Calculated properties

ordered HgTe$_{0.5}$S$_{0.5}$ [R-3m] / DFT-LDA / elastic modulus C$_{44}$ 33.96 GPa / transverse sound velocity v$_{t}$ of the polycrystalline aggregate 1.570 km/s / Θ$_{D}$ (elastic) 185.2 K